compound; space group; case; functional; result; experiment
tetragonal BaPdAl; P4/nmm; wavelength: 633, thickness: 10; PBEsol, for the best-conducting or the mean polarisation; energy ħω_pl of the lowest plasma resonance (highest-conductivity or mean polarisation) 9.67 eV; -
CaCrO4; I41/a; -; r2SCAN meta-GGA; formation energy -2.50 eV per atom; CaCrO4 (tetragonal, I41/amd): formation enthalpy -1379 kJ/mol
trigonal Tc2Al3; P-3m1; -; r2SCAN+rVV10; cell volume per atom 16.4 Å³ per atom; -
tetragonal Li2GeSi; P4/mmm; -; DFT (PBE); formation energy -0.21 eV per atom; -